We ran HSE06 on Be5Cu12PbGe6Se24 (C2) and found that its E_form is -0.45 eV per atom.